{"formula": "Th2InSb", "sg": "Fm-3m", "case": "(321) surface", "xc": "r2SCAN+rVV10", "vacuum work function [eV]": 3.50}
{"formula": "Zr₅Pt₂In₄", "sg": "Pnma", "case": "(110) surface plane", "xc": "DFT-r2SCAN", "vacuum work function [eV]": 3.96}
{"formula": "FePd₇", "sg": "I4/mmm", "case": "(114) surface plane", "xc": "DFT-r2SCAN", "vacuum work function [eV]": 5.03}
{"formula": "Co5Ni2Pt5", "sg": "P-1", "case": "(201) surface", "xc": "DFT-r2SCAN", "vacuum work function [eV]": 5.04}
{"formula": "La₂OS", "sg": "R3̄m", "case": "(101̄1) surface plane", "xc": "DFT-r2SCAN", "vacuum work function [eV]": 2.36}
{"formula": "Mo₃Ni₂₀B₆", "sg": "Fm3̄m", "case": "(110) surface plane, no spin", "xc": "DFT-PBEsol", "vacuum work function [eV]": 4.98}
{"formula": "Hf6C5", "sg": "C2/m", "case": "(131) surface", "xc": "DFT-r2SCAN", "vacuum work function [eV]": 3.54}
{"formula": "ThPt₅Si", "sg": "P4/mmm", "case": "(001) surface plane", "xc": "DFT-r2SCAN", "vacuum work function [eV]": 5.26}
{"formula": "Co₂NiSi₆", "sg": "Immm", "case": "(031) surface plane, no spin", "xc": "DFT-r2SCAN", "vacuum work function [eV]": 5.12}
{"formula": "Cu₃PSe₄", "sg": "I4̄2m", "case": "(102) surface plane", "xc": "r2SCAN+rVV10", "vacuum work function [eV]": 5.49}
{"formula": "ZnAl₄", "sg": "R3̄m", "case": "(0001) surface plane", "xc": "DFT-r2SCAN", "vacuum work function [eV]": 4.34}
{"formula": "TiW₂B₄", "sg": "Pmma", "case": "(110) surface plane", "xc": "DFT-r2SCAN", "vacuum work function [eV]": 4.56}